Computed values

crystal, space group, case, theory, computed largest gap near E_F [eV], computed energy separation between the highest filled and lowest empty states [eV]
Na2Al2SSe3, C2, -, DFT (PBEsol), 2.743, 2.743
PdGeS3, C2/m, "Pd-site Pt (PtPd), 25% Pt", HISS+SOC, 2.685, 2.685